We ran r²SCAN+rVV10//rev-vdW-DF2 on AlH3(N(CH3)3) adsorbed on Mo(110) precovered with 5.3 Br per nm² (1.12 nm² cell) (remark: the same calculation in rev-vdW-DF2 missed its lab check on clean surfaces; the layer rearranges into a higher form than its reference, and a lower one may exist; it may split as it lands; an adsorbed state may be short-lived) and found that its change in adsorbate binding energy from the clean surface (positive = weakened, negative = strengthened) is 0.68 eV. We ran RPBE//rev-vdW-DF2 on RuCl₂(CO)₂ adsorbed on I-precovered Ru(0001) with 4.9 I atoms per nm² (1.02 nm² cell) (remark: the same calculation in rev-vdW-DF2 missed its lab check on clean surfaces; it binds differently on the clean surface) and found that its change in adsorbate binding energy from the clean surface (positive = weakened, negative = strengthened) is 2.36 eV. We ran optB88-vdW//rev-vdW-DF2 on O<sub>2</sub>* on O-precovered Rh(111), 11.9 O nm⁻² (1.01 nm² cell) (remark: the same calculation in rev-vdW-DF2 missed its lab check on clean surfaces; an adsorbed state may be short-lived) and found that its change in adsorbate binding energy from the clean surface (positive = weakened, negative = strengthened) is 1.38 eV.